When the reaction Ga(C2H5)3(g) → Ga(C2H5)2* + C2H5* (dissociative adsorption; the two halves go to the two atoms of one dimer) at whichever two nearby dimer atoms give the lowest path (bare Ge and bare Ge) on clean Ge(001)-(2×1) (2.56 nm² simulation cell) is calculated with r2SCAN+rVV10 (remark: this method missed its lab check on barriers; no saddle was found; the barrier from the intact adsorbed state is unknown), the activation energy relative to the initial point of the path is 0.00 eV.
When the reaction O-H* + Mn(EtCp)2 → O-Mn(EtCp)* + EtCpH (first ligand exchange) on hydroxylated monoclinic HfO$_{2}$($\bar{1}$11) with 2.3 terminal and 2.3 bridging OH/nm² (1.31 nm² simulation cell) is calculated with RPBE//r2SCAN+rVV10 (remark: r2SCAN+rVV10 missed its lab check on barriers; a lower path may exist; crowded by its periodic images), the activation barrier relative to the adsorbed state is 0.72 eV and the reverse activation energy from the adsorbed products is 0.75 eV.
We ran rev-vdW-DF2//r2SCAN+rVV10 on the reaction OH* + tBuOH → OtBu* + H2O (surface group's replacement) on hydroxylated cubic bixbyite In$_{2}$O$_{3}$(111) with 3.4 bridging OH groups per nm² (1.78 nm² simulation cell) (remark: not checked against measurements; the barrier may be largely the molecule's release from another site; the product isn't quite the equation's) and found that its activation barrier relative to the adsorbed state is 0.34 eV, its apparent barrier referenced to separated reactants is -0.79 eV, its reverse activation energy from the adsorbed products is 0.00 eV and its energetic span of the reaction path, desorption included (largest rise from any state to a later one) is 0.85 eV.
We ran RPBE//r2SCAN+rVV10 on the reaction N-H* + V(NMe2)4 → N-V(NMe2)3* + HNMe2 (first ligand exchange) on β-Si3N4(0001) with 6.0 NH2 and 6.0 NH per nm² (1.50 nm² cell) (remark: r2SCAN+rVV10 missed its lab check on barriers) and found that its activation barrier relative to the adsorbed state is 2.24 eV, its apparent barrier referenced to separated reactants is 2.73 eV and its reverse activation energy from the adsorbed products is -0.14 eV.
When the reaction O-H* + O-Fe(C5H5)* → (O)2Fe* + CpH (later ligand exchange; following O-H* + FeCp2 → O-Fe(C5H5)* + CpH; the grafted Fe is bonded to one O and one OH of the surface) on amorphous SiO$_{2}$ surface bearing 4.1 OH groups per nm² (1.45 nm² simulation cell) is calculated with rev-vdW-DF2//r2SCAN+rVV10 (remark: r2SCAN+rVV10 missed its lab check on barriers; a spin crossing wasn't calculated; a structure isn't fully relaxed; may be largely strain; one patch of a glass that a learned potential made; the path was followed in a higher electronic state), the E$_{a}$ is 1.15 eV, the reverse activation energy from the adsorbed products is 0.95 eV and the energetic span of the reaction path, desorption included (largest rise from any state to a later one) is 1.63 eV.
We ran rev-vdW-DF2//r2SCAN+rVV10 on the reaction O-H* + Al(OMe)3 → O-Al(OMe)2* + MeOH (first ligand exchange) on hydroxylated α-Al$_{2}$O$_{3}$(0001) surface bearing 15.3 bridging OH per nm² (computational cell spanning 1.37 nm^2) (remark: r2SCAN+rVV10 missed its lab check on barriers) and found that its energy barrier relative to the adsorbed reactants is 0.25 eV, its E(TS) − E(separated reactants) is -2.24 eV and its reverse activation energy relative to the adsorbed products is 0.19 eV.
We ran RPBE//r2SCAN+rVV10 on the etch step (*Si)2SiCl2 + H(g) → (*Si)SiHCl2 + *Si• (H• breaking the Si-Si back bond; once the site has reacted with 1 Cl2) on Si(111) terminated with one Cl per outermost Si atom (in-plane supercell area: 1.15 nm2) (remark: r2SCAN+rVV10 missed its lab check on barriers; an adsorbed atom starts beneath the surface; includes the strain of a crowded layer; semilocal DFT tends to lower or remove radicals' barriers; the path was followed in a higher electronic state) and found that its activation barrier relative to the adsorbed state is 0.31 eV, its energy of the TS referenced to the separated reactants is 0.37 eV and its effective barrier, defined as the largest rise from any state to a later state is 0.37 eV.
We ran HSE06-D3(BJ)//r2SCAN+rVV10 on the reaction SiHCl* → SiH* + Cl* (decomposition of an adsorbed fragment; the group's Cl moves to a surface Si atom that is two bonds from its site) bridging the two atoms of one dimer (Si and Si) on otherwise clean Si$_{0.5}$Ge$_{0.5}$(001)-(2×1) coherently strained to Si (−2.0% strain) (2.36 nm² simulation cell) (remark: r2SCAN+rVV10 missed its lab check on barriers; may be too high, as neighbouring dimers tilt alike at a saddle; one random arrangement of the alloy) and found that its E$_{a}$ is 0.76 eV and its reverse reaction barrier is 0.66 eV.
We ran RPBE//r2SCAN+rVV10 on the reaction O-H* + WF6 → O-WF5* + HF (first ligand exchange) on hydroxylated monoclinic ZrO$_{2}$($\bar{1}$11), with 2.3 terminal OH, 2.3 bridging OH and 2.3 H$_{2}$O per nm² (computational cell spanning 1.33 nm^2) (remark: r2SCAN+rVV10 missed its lab check on barriers; a higher saddle may lie on the way; the saddle covers only a later part of the step) and found that its energy barrier relative to the adsorbed reactants is 0.03 eV, its E(TS) − E(separated reactants) is 0.76 eV and its overall barrier for reaction and desorption, taken as the largest uphill energy difference from any earlier to any later state is 0.76 eV.
We ran HSE06-D3(BJ)//r2SCAN+rVV10 on the etch step (*NH)2(*O)Si(OH) + HF(g) + HF(g) → (*NH)(*O)SiF(OH) + *NH2 + HF(g) (HF breaking the Si-N back bond, with a second HF as the proton's relay) on amorphous Si$_{2}$N$_{2}$O with NH$_{2}$, OH and NH surface densities of 1.7, 3.4 and 3.4 nm⁻², respectively (attack on the 1.73 Å bond of the Si with pre-reaction bonds to O (1.62, 1.66 Å) and N (1.70, 1.73 Å), in a cell of 1.18 nm²) (remark: r2SCAN+rVV10 missed its lab check on barriers; a higher saddle may lie on the way; its edge-sharing tetrahedra may be unusually reactive; one patch of a glass that a learned potential made; one site of one small amorphous model; the surface is metastable, as it has a lower form) and found that its activation barrier relative to the adsorbed reactants is 0.84 eV, its ΔE‡ measured from the separated reactants is -0.76 eV and its reverse activation energy relative to the adsorbed products is 0.83 eV.
When the reaction In(CH3)2* → InCH3* + CH3* (decomposition of an adsorbed fragment; the group's CH3 moves to a surface In atom that is three or more bonds from its site, and its In atom bonds to a surface N atom that is two bonds from its site) at two bonded surface atoms (In-H and N-In(CH3)2) on InN (10$\bar{1}$0) surface, otherwise clean (1.61 nm² simulation cell) is calculated with HSE06-D3(BJ)//r2SCAN+rVV10 (remark: r2SCAN+rVV10 missed its lab check on barriers; the surface rearranged as it relaxed), the activation energy relative to the initial point of the path is 0.19 eV and the reverse reaction barrier is 0.33 eV.
We ran HSE06-D3(BJ)//r2SCAN+rVV10 on the ligand transfer F* + AlCl(CH3)2 → CH3* + AlFCl(CH3), which hands CH3 to a top Al atom (originally bonded to 5 F) on α-AlF$_{3}$(01$\bar{1}$2), 5c site (in-plane supercell area: 1.92 nm2) (remark: r2SCAN+rVV10 missed its lab check on barriers; a higher saddle may lie on the way; a lower path may exist; the saddle may be that of another motion) and found that its activation barrier relative to the adsorbed state is 0.77 eV, its energy of the TS referenced to the separated reactants is -1.35 eV and its reverse activation energy from the adsorbed products is 0.45 eV.
When the reaction O-H* + BCl3 → O-BCl2* + HCl (first ligand exchange) on ZnO(0001) (wurtzite, hydroxylated, 5.6 bridging OH per nm²) (computational cell spanning 1.08 nm^2) is calculated with RPBE//r2SCAN+rVV10 (remark: r2SCAN+rVV10 missed its lab check on barriers; a barrierless path may exist; a higher saddle may lie on the way; other bonds change too; the polar slab has an unscreened field; the saddle may be that of another motion), the E$_{a}$, measured from an intermediate is 1.57 eV, the E(TS) − E(separated reactants) is -0.80 eV, the reverse energy barrier starting from an intermediate is 1.25 eV and the overall barrier for reaction and desorption, taken as the largest uphill energy difference from any earlier to any later state is 1.57 eV.
When the reaction Al(CH3)3(g) + NH2* → NH(Al(CH3)2)* + CH4(g) (exchange with a surface group; the two bonds swap partners) at a surface Al atom on AlN (10$\bar{1}$0) surface, otherwise clean (adjacent N-H group, surface supercell of 1.23 nm²) is calculated with rev-vdW-DF2//r2SCAN+rVV10 (remark: not checked against measurements), the activation barrier relative to the adsorbed state is 1.62 eV, the apparent barrier referenced to separated reactants is -0.48 eV and the reverse activation energy from the adsorbed products is 2.20 eV.
We ran ωB97M-V//r2SCAN+rVV10 on the reaction H(g) + Cl* → HCl(g) (abstraction by a radical) at a surface Si atom on otherwise H-covered 3C-SiC(001)-2×1 (a neighbouring Si bears H, 1.52 nm² cell) (remark: r2SCAN+rVV10 missed its lab check on barriers) and found that its activation barrier relative to the adsorbed state is 0.70 eV, its apparent barrier referenced to separated reactants is 0.72 eV, its reverse activation energy from the adsorbed products is 0.77 eV and its energetic span of the reaction path, desorption included (largest rise from any state to a later one) is 0.72 eV.